Simulation summary

Calculations on the aqueous conversion of [Zn(C4H4O5)(H2O)5] (octahedral, singlet, ligand bound by 1 carboxyl O, protonated at alcohol O) to [Zn(C4H4O5)(H2O)4] (octahedral, singlet, ligand bound by 2 carboxyl O, protonated at alcohol O) (balanced by liquid water; ligand, in any protonation state: L-malate) with ωB97M-V/SMD//B3LYP-D4 with no outer waters (remark: not checked against measurements) yield a ΔG° at 25 °C of 8.8 kJ/mol.
With HISS, we obtain for amorphous indium gallium oxide (In:Ga = 1:2 in atomic ratio) with interstitial oxygen (at a site where it rests at charge 0 as a peroxide ion, with O bonded to Ga at 1.95 Å, In at 2.31 Å, In at 2.54 Å, and O bonded to In at 2.19 Å, In at 2.22 Å, In at 2.49 Å) (remark: a learned potential made the glass; not checked against measurements, and a related check on crystals missed; a single hole may be bound too weakly; one site in one model) an effective Hubbard correlation energy U of the defect of -0.20 eV.